Calculated properties

crystal, symmetry, theory, states at the Fermi level per eV per atom of its element (Ca 3d), states at the Fermi level per eV per atom of its element (Ag 4d), states at the Fermi level per eV per atom of its element (Zn 3d)
CaAg₃Zn₂, P6₃/mmc, DFT (r2SCAN), 0.42, 0.034, 0.004